Simulation summary

| Formula | System | Method | Bader charge of one O atom 1.8 Å from the defect center [e] | Bader charge of one O atom 2.3 Å from the defect center (lower value of the 2 types at that distance) [e] | Bader charge on a single O atom at 2.3 Å from the defect centre, the higher of 2 distinct values there [e] | Average Bader charge of 2 Hf atoms 2.6 Å from the defect center [e] | Bader charge of one O atom 3.0 Å from the defect center [e] | Average Bader charge of 2 O atoms 3.2 Å from the defect center [e] |
|---|---|---|---|---|---|---|---|---|
| m-HfO2 | Ca–S defect pair (CaHf–SO), q = 0, 3-fold coordinated O site, host O–Hf bond lengths 2.04–2.14 Å | r2SCAN | -1.19 | -1.36 | -1.29 | 2.56 | -1.34 | -1.32 |